hexagonal NaYbSe$_{2}$ [P6$_{3}$/mmc, no. 194]; r2SCAN+rVV10; electric field gradient V$_{zz}$ at Na -0.29 ×10²¹ V/m²; η of the EFG at Na 0.01; Na quadrupolar coupling magnitude 0.737 MHz; highest ν$_{NQR}$(Na) 0.368 MHz; electric field gradient V$_{zz}$ at Se 4.00 ×10²¹ V/m²; η of the EFG at Se 0.05
rhombohedral Y$_{4}$Rh$_{2}$Pt [R$\bar{3}$m, no. 166]; r²SCAN; G 36.9 GPa; modulus of elasticity 97.7 GPa; Poisson ratio 0.32; density 7.86 g/cm3; bulk modulus under hydrostatic loading 92.5 GPa; universal anisotropy index A^U 1.2
CaLaPd5As2 [P4/mmm]; r²SCAN; resistivity–mean free path product along the worst axis 41.6 ×10⁻¹⁶ Ω m²
orthorhombic Y$_{3}$PdGe$_{2}$ [Pnma, no. 62]; r²SCAN; ΔH$_{f}$ -0.99 eV atom⁻¹